Calculated properties

| Compound | System | Functional | Remark | F–host nearest-neighbor distance [angstrom] | Coordination number of F |
|---|---|---|---|---|---|
| an extra F atom in amorphous Ru37Ta37N26 | mean over cells, at the highest saddle of the easiest endless path | r2SCAN meta-GGA | a learned potential made the glass | 2.08 | 3.3 |